Calculated properties

Calculations on trigonal ordered W0.5Mo0.5Al5 [No. 149] (uniaxially strained by +1% along [11-20]) with EAM (force field) yield a cell volume per atom of 17 A^3/atom.